Simulation summary

[vdW-DF-C09] Y4Se3S3 in Pmc21 (remark: doubtful: it includes the strain energy of another functional's geometry): formation energy from the elements = -2.23 eV/atom
[DFT-PBEsol] MgZn4SSe4 in R3m, no. 160: atomic volume = 22.4 Å³/atom
[DFT-HSE06] AuIn4 in Ccce, no. 68: DOS within ~0.4 eV of E_F = 0.352 states/eV per atom
[TASK] SrCaPd2O6 in Amm2, no. 38 (remark: doubtful): harmonic average of the effective mass of holes over crystal directions = 2.197 m_e
[rVV10] Ca2CdI2Br4 in C2/m, no. 12: compression modulus = 17 GPa
[HSEsol] Al4Sb3As in R-3m, no. 166: atomic volume = 21.4 Å³/atom
[optB88-vdW] LaTiC in Pmmn, no. 59: formation energy from the elements = -0.48 eV/atom
[DFT-r2SCAN] BaSnZnSb2 in Cmc21 (remark: without LO-TO splitting): maximum zone-center phonon frequency (no LO-TO splitting) = 152 cm^-1
[LMBJ] Zn6S5Se in C222, no. 21: calculated lowest direct band-gap energy E_dir = 3.562 eV
[DFT-HSE06] Mg5ZnSe in P4/mmm: frequency of the lowest Γ-point optical mode (negative values denote imaginary frequencies) = -51.63 cm^-1
[DFT-HSE06] TiO2 in Pna21, no. 33, in the GeO2 lattice (remark: without LO-TO splitting): maximum zone-center phonon frequency (no LO-TO splitting) = 959 cm^-1; vs experiment: unstrained TiO2 (rutile, P42/mnm): highest zone-centre phonon = 826 cm⁻¹ (single crystal, B2g mode)
[DFT (LDA)] ZrGe2O6 in P-31m, no. 162: atomic volume = 10.4 Å³/atom
[DFT-PBEsol] Pb5S4Se in C2/m, no. 12: length of lattice vector a = 13.93 angstrom, lattice constant b = 4.202 angstrom, lattice parameter c = 10.29 angstrom, D_calc = 7.871 g/cc, mean nearest-neighbour (NN) spacing = 2.953 angstrom, lattice angle β of the conventional cell = 119.5 deg
[DFT-PBEsol] V2In in I4/mmm, +3% uniaxial strain along [001], other dimensions held (remark: doubtful: two programs disagree under PBEsol): ρλ along the c-axis = 55.96 10⁻¹⁶ Ω m²
[DFT-HSE06] TiVP in Pmmn, no. 59: calculated bandgap energy = 0.00 eV
[rev-vdW-DF2] Si4GeSn3 in Cmm2 (remark: doubtful: it includes the strain energy of another functional's geometry): formation energy from the elements = 0.14 eV/atom